DFT results

PET-MAD-S 1.6 (machine-learned potential) gives zirconium aluminum boride (ZrAlB4) [Pmmm] (1/1 SL) a ΔHf of -0.5 eV/atom.

r2SCAN+SOC predicts that PbBe7S5Se3 [P3m1] has a ΔHf of -0.9 eV/atom.

WC gives Ba2BiTaO6 [R-3] (remark: doubtful: it includes the strain energy of another functional's geometry) a ΔHf of -2.6 eV/atom.

AM05 gives scandium hafnium telluride (Sc2HfTe4) [Cmmm] (remark: doubtful: it includes the strain energy of another functional's geometry) a ΔHf of -1.0 eV/atom.

DFT-r2SCAN gives the Ca-Al-Au compound CaAl3Au4 [P4/mmm] a ΔHf of -0.4 eV/atom.

vdW-DF3-opt2 predicts that Ge7Sn3 [Imm2] (remark: doubtful: it includes the strain energy of another functional's geometry) has a ΔHf of 0.0 eV/atom.

vdW-DF predicts that cesium potassium zinc phosphide (CsKZn2P2) [P-3m1] has a ΔHf of -0.6 eV/atom.

PET-OMat-S (machine-learned potential) predicts that lanthanum cobalt gallium boride (LaCo2Ga2B) [P4/mmm] has a ΔHf of -0.4 eV/atom.